crystal; space group; case; functional; result
tungsten digermanide; I4/mmm; Li_Ge, sublattice concentration 1/18; DFT (PBEsol); "cell parameter a 3.290 Å; c 8.223 Å; average distance from the dopant site to its 10 nearest neighbors 2.703 Å; change in cell volume per atom -0.563 %"
CsB3H3; Fm-3m; Si_B, sublattice concentration 1/24; TM; "cell spin magnetic moment 0.993 Bohr magnetons; maximum spin magnetic moment on a single atom 0.069 Bohr magnetons"